First-principles data

r2SCAN molecular dynamics gives a recoiling C atom in SiC in F-43m (bonded to 4 Si, 184-atom cell at 0 K) (remark: not checked against measurements) a mean threshold displacement energy for any lasting damage, over 6 random directions of 27.9 eV, a lowest threshold displacement energy for any lasting damage, of 10 directions tried of 18.0 eV, a mean threshold displacement energy for a Frenkel pair, not necessarily of the struck atom, over 6 random directions of 36.1 eV and an Ed,min for a Frenkel pair of any atom, not just the primary knock-on atom, over 10 directions tried of 18.0 eV.